DFT results

formula; case; method; remark; log10 of the forward rate constant from the adsorbed state (s⁻¹) at 250 °C
amorphous SiO2 with 4.1 OH per nm²; "reaction O-H* + HfCp2Cl2 → O-Hf(C5H5)Cl2* + CpH (HfCp2Cl2 = dichlorobis(cyclopentadienyl)hafnium) at a full inhibitor layer of bis(dimethylamino)dimethylsilane (bound by SiMe2(NMe2)2 + H* → SiC4H12N* + C2H7N; 2.1 per nm²), 1.45 nm² cell, gas at 10 Pa"; transition-state theory on optB88-vdW//r²SCAN+rVV10; "not checked against measurements; one patch of a glass that a learned potential made; the slab has a lower form; with estimated vibrations"; -11.6